Sr2FeGaO5 (strontium iron gallium oxide) [Ima2, No. 46]; PBEsol; density 5.42 g/cm³; states at Fermi level 0.21 per eV per atom
Pb5O4S [Pmmn, No. 59]; r2SCAN+rVV10; formation energy -1.13 eV/atom
MgCu4In [F-43m]; PBE; calculated band gap 0.00 eV
lithium scandate [I41/amd, No. 141]; r2SCAN; formation energy -3.25 eV/atom
MgVS2 (magnesium vanadium sulfide) [R-3m, No. 166]; HSE06; calculated least direct gap 3.14 eV
Y4MgNi2Bi [I4/mcm]; r2SCAN; formation energy -0.52 eV/atom
CoRuO4 (cobalt ruthenium oxide) [Cmmm, No. 65]; r2SCAN linear response; Curie-Weiss temperature by linear response -59 K
LuScBe2Ga2 intermetallic [P-6m2, No. 187]; r2SCAN; density 6.47 g/cm³; energy above competing phases 16 meV/atom; cohesive energy 4.10 eV/atom; states at Fermi level 0.26 per eV per atom
NaRhF6 (sodium rhodium fluoride) [I-4m2, No. 119]; HSE06; magnetic moment 0.00 μB/atom
KRuS2 (potassium ruthenium sulfide) [I-42d, No. 122]; r2SCAN; formation energy -0.74 eV/atom
uranium diarsenide [P4/nmm, No. 129]; r2SCAN; magnetic moment 0.00 μB/atom
LiHfPdTl intermetallic [F-43m, No. 216]; HSE06; calculated band gap 0.72 eV